Compound; Space group; Case; Functional; Calculated band gap [eV]; experimental value
TaK2SbO6; P4/mmm, #123; -; PBEsol; 0.71; -
ZrHgN2; R-3m, #166; -; HSE06@PBE; 1.09; -
Sn3GeO8; C2/m, #12; -1.5% (001) biaxial strain; HSE06@PBE; 2.91; -
HZO; P-4m2, #115; -; r2SCAN+rVV10; 4.83; -
boron nitride; P63/mmc, #194; -; HSE03; 4.65; band gap 6.4 eV (hexagonal, approximate)
ScLuSi2O7; C2, #5; -; HSEsol; 6.48; -
Ti2Si3C5; P3m1, #156; uniaxially strained by +1% along [0001]; HSE06; 1.88; -
thiospinel Rh2CuS4; -; -; LDA; 0.00; band gap 0 eV (a metal, no gap)